{"formula": "alpha-quartz silicon(IV) oxide", "sg": "P3₂21", "case": "Fᵢ–C_Si complex, net spin 1 μB at charge -2 and 0 μB at charge -3", "xc": "DD-r²SCAN", "remark": "it has rearranged away from the named sites; the pair isn't bound at some charges; an unsure charge correction", "generalized coordinate change ΔQ, charge states -2/-3 [amu^½ Å]": 15.37, "peak atomic displacement for the -2/-3 charge-state pair [Å]": 1.72}
{"formula": "V_S near the h-BN/1L-MoS₂ interface", "case": "1.5 Å into the monolayer MoS2 from interface 2, at a site bonded to 3 Mo", "xc": "HSE06+D3(BJ)", "remark": "one site in one model; includes a wider rearrangement of the stack; not converged with the cell's size; this method missed its lab check", "offset ΔQ of the potential energy minima in the configuration coordinate diagram, +1/0 [amu^½ Å]": 1.6}
{"formula": "MgO (magnesium monoxide)", "case": "point defect V_Mg, net spin 4 μB at charge +2 and 3 μB at charge +1", "xc": "HISS", "remark": "the spin is unsure", "generalized coordinate change ΔQ, charge states +2/+1 [amu^½ Å]": 1.60, "peak atomic displacement for the +2/+1 charge-state pair [Å]": 0.15}
{"formula": "InGaZnO₄ (indium gallium zinc oxide)", "sg": "P2/m", "case": "Oᵢ–Al_Ga complex, with its cations ordered, net spin 1 μB at charge +1 and 0 μB at charge 0", "xc": "r2SCAN", "remark": "one charge would lose its carrier to a band", "generalized coordinate change ΔQ, charge states +1/0 [amu^½ Å]": 2.54, "peak atomic displacement for the +1/0 charge-state pair [Å]": 0.12}
{"formula": "rutile SnO2", "sg": "P42/mnm", "case": "Ti on Sn's site, net spin 1 μB at charge +1 and 0 μB at charge 0", "xc": "DD-r²SCAN", "generalized coordinate change ΔQ, charge states +1/0 [amu^½ Å]": 3.17, "peak atomic displacement for the +1/0 charge-state pair [Å]": 0.24}
{"formula": "bixbyite diindium trioxide", "sg": "Ia3̄", "case": "Hᵢ–Zn_In complex, on the In site with 6 O neighbours at a mean 2.19 Å, net spin 1 μB at charge +1 and 0 μB at charge 0, in a metastable form at charge +1", "xc": "HISS", "generalized coordinate change ΔQ, charge states +1/0 [amu^½ Å]": 3.46, "peak atomic displacement for the +1/0 charge-state pair [Å]": 0.30}
{"formula": "wurtzite ZnO", "sg": "P63mc", "case": "As on Zn's site, net spin 1 μB at charge +2 and 0 μB at charge +1", "xc": "HSE06", "remark": "one charge is never the lowest (negative U)", "generalized coordinate change ΔQ, charge states +2/+1 [amu^½ Å]": 6.80, "peak atomic displacement for the +2/+1 charge-state pair [Å]": 1.12}
{"formula": "beta-trisilicon tetranitride", "sg": "P6₃/m", "case": "V_N–O_N complex, on the N site with 3 Si neighbours at a mean 1.73 Å and the N site with 3 Si neighbours at a mean 1.74 Å, net spin 0 μB at charge +2 and 1 μB at charge +1, in a metastable form at charge +1", "xc": "DD-r²SCAN", "remark": "one charge is never the lowest (negative U); the pair isn't bound at some charges", "generalized coordinate change ΔQ, charge states +2/+1 [amu^½ Å]": 1.88, "peak atomic displacement for the +2/+1 charge-state pair [Å]": 0.18}
{"formula": "AlN (aluminium nitride)", "case": "point defect As_Al, net spin 0 μB at charge +2 and 1 μB at charge +1", "xc": "HISS", "remark": "one charge is never the lowest (negative U)", "generalized coordinate change ΔQ, charge states +2/+1 [amu^½ Å]": 1.87, "peak atomic displacement for the +2/+1 charge-state pair [Å]": 0.39}
{"formula": "Si (elemental silicon)", "case": "Se_Si–Au_Si complex, net spin 1 μB at charge 0 and 0 μB at charge -1", "xc": "r2SCAN", "generalized coordinate change ΔQ, charge states 0/-1 [amu^½ Å]": 2.14, "peak atomic displacement for the 0/-1 charge-state pair [Å]": 0.11}
{"formula": "wurtzite GaN", "sg": "P63mc", "case": "O on N's site next to interstitial H, net spin 1 μB at charge +1 and 0 μB at charge 0, in a metastable form at charge +1", "xc": "r2SCAN", "remark": "one charge is never the lowest (negative U); the pair isn't bound at some charges", "generalized coordinate change ΔQ, charge states +1/0 [amu^½ Å]": 2.11, "peak atomic displacement for the +1/0 charge-state pair [Å]": 0.31}
{"formula": "hafnon (hafnium(IV) silicate)", "case": "point defect Bi_Hf, net spin 0 μB at charge +1 and 1 μB at charge 0", "xc": "r2SCAN", "generalized coordinate change ΔQ, charge states +1/0 [amu^½ Å]": 1.40, "peak atomic displacement for the +1/0 charge-state pair [Å]": 0.08}
{"formula": "S on O's site near the interface of amorphous HfO2 on monolayer MoS2", "case": "1.2 Å into the amorphous HfO2 from interface 1, at a site bonded to 3 Hf", "xc": "HSE06+D3(BJ)", "remark": "one site in one model; a metastable level; includes a wider rearrangement of the stack; this method missed its lab check; includes rebonding", "offset ΔQ of the potential energy minima in the configuration coordinate diagram, +2/+1 [amu^½ Å]": 18.9}
{"formula": "4H-carborundum", "case": "complex formed by a H interstitial defect and a substitutional vanadium impurity at the Si site, on the quasi-cubic site of Si, net spin 1 μB at charge -1 and 2 μB at charge -2", "xc": "r2SCAN", "generalized coordinate change ΔQ, charge states -1/-2 [amu^½ Å]": 0.58, "peak atomic displacement for the -1/-2 charge-state pair [Å]": 0.06}
{"formula": "oxygen interstitial near the heterointerface of an amorphous HfO₂ film on amorphous InGaZnO₄", "case": "1.6 Å into the amorphous InGaZnO4 from interface 1, bonded to 1 In + 1 O + 1 Zn at charge 0, bonded to 1 Hf + 1 In + 1 Zn at charge -2", "xc": "HSE06", "remark": "one site in one model; a metastable level; the glass itself may hold the carrier; this method missed its lab check; includes rebonding", "offset ΔQ of the potential energy minima in the configuration coordinate diagram, 0/-1 [amu^½ Å]": 10.1}
{"formula": "hydrogen interstitial near the heterointerface of an amorphous La₂O₃ film on amorphous SiO₂", "case": "4.2 Å into the amorphous SiO2 from interface 1, bonded to 1 O at charge +1, bonded to 1 Si at charge -1", "xc": "HSE06", "remark": "one site in one model; not converged with the cell's size; its depth differs with its charge; this method missed its lab check; includes rebonding", "offset ΔQ of the potential energy minima in the configuration coordinate diagram, +1/-1 [amu^½ Å]": 18.5}